Simulation summary

Crystal	Space group	System	Theory	Remark	Result
GeS2O8	C2/m	O-site P (site 2 of 3), 1 out of 24	r2SCAN+D3(BJ)-ATM	doubtful: it includes the strain energy of another functional's geometry	substitution energy 4.8 eV
(11-20) LiLuTe2 surface	R-3m	film thickness 10.5 Å	DFT-HSE06	-	computed band gap 1.7 eV
La12In3Al	P4/mmm	-	DFT-PBEsol	-	density of states within about 0.4 eV of the Fermi level 1.210 states/eV per atom
Rb2ScAgF6	R-3	-	SevenNet-l3i5 (machine-learned potential)	-	energy of formation -3.0 eV per atom
LaCu6Si2	P4/mmm	Si-site Sb, doped with 12.5% antimony	DFT-r2SCAN	-	lattice constant a 4.171 Å; lattice constant c 7.731 Å; mean distance from the doped site to its 6 nearest neighbours 2.610 Å; change in volume per atom 2.284 %
In3Ga3P2As4	P3m1	neutral antisite P on the Ga sublattice (site 3 of 3), 48-atom cell, chemical potentials of the pure elements	PET-OMat-S (machine-learned potential)	-	defect formation energy 1.9 eV
K2Cu3Se4O12	P-1	neutral vacant Se site (site 1 of 2), 42 atoms per supercell	DFT-r2SCAN	-	computed widest gap near the Fermi level 1.692 eV; computed gap between filled and empty levels 0.519 eV
Ta2W5Mo	Pbam	neutral vacant W site (site 2 of 3), 32-atom cell, chemical potentials of the pure elements	r2SCAN+SOC	-	defect formation energy 4.9 eV